We ran r²SCAN on the (001) surface plane of Co<sub>2</sub>Ni<sub>8</sub>Zn in C2/m (film thickness 10.6 Å) and found that its magnetization M is 0.85 μ_B/atom. We ran GGA-PBEsol on a thin (001)-oriented layer of MnSi<sub>2</sub> (thickness ≈ 15 Å, Ge substituted for the outermost Si) and found that its magnetization M is 0.12 μ_B/atom. We ran r²SCAN on the (110) surface plane of Mn<sub>3</sub>Au<sub>4</sub> in I4/mmm (film thickness 7.0 Å) (remark: not the ground state) and found that its magnetization M is 1.93 μ_B/atom. When Ti2ZrCoRh2 in I4mm is calculated with HSE, the magnetization M is 0.06 μ_B/atom. We ran r²SCAN on the (100) surface plane of Cs<sub>2</sub>MoOF<sub>5</sub> in I4mm (film thickness 9.7 Å) and found that its magnetization M is 0.11 μ_B/atom. When a thin (0001)-oriented layer of Fe<sub>2</sub>Co<sub>3</sub> (film thickness ~8 Å, {111}-oriented with respect to the parent cubic axes, Mn in place of the outermost Co) is calculated with r²SCAN, the magnetization M is 2.73 μ_B/atom. We ran r²SCAN on Cu<sub>2</sub>CoGeO<sub>5</sub> in C2/m (remark: doubtful) and found that its magnetization M is 0.56 μ_B/atom. When the (0001) surface of NpCl3 in P63/m (4.2 Å film) is calculated with HSE, the magnetization M is 1.00 μ_B/atom. When the (001) surface plane of GdRuO<sub>4</sub> in P2<sub>1</sub>/c (film thickness 7.2 Å) is calculated with r²SCAN (remark: not the ground state; doubtful: the run may have ended in a false, metastable or unconverged electronic or spin state), the magnetization M is 1.25 μ_B/atom. When the (11-20) surface plane of CoNi<sub>2</sub>Cu in R-3m (film thickness 4.9 Å) is calculated with r²SCAN+rVV10, the magnetization M is 0.85 μ_B/atom. We ran GGA-PBEsol on the (001) surface plane of GdBiO<sub>4</sub> in P2<sub>1</sub>/c (film thickness 7.7 Å) and found that its magnetization M is 1.17 μ_B/atom. When the (010) surface plane of Cr<sub>2</sub>O<sub>3</sub> in Immm (film thickness 5.8 Å) is calculated with SOGGA (remark: not the ground state), the magnetization M is 1.20 μ_B/atom. We ran WC on Mn<sub>2</sub>FeAl in Fm-3m (remark: not the ground state) and found that its magnetization M is 1.70 μ_B/atom. We ran r²SCAN on a two-dimensional structure of MnSnSe<sub>4</sub> in P2/m (1L) and found that its magnetization M is 0.50 μ_B/atom. When Sr<sub>2</sub>UCuAgS<sub>5</sub> in Cm is calculated with HSE, the magnetization M is 0.20 μ_B/atom. When the (110) surface plane of quaternary Heusler CrFeCoGe in F-43m (film thickness 4.0 Å) is calculated with BEEF-vdW (remark: doubtful), the magnetization M is 0.30 μ_B/atom.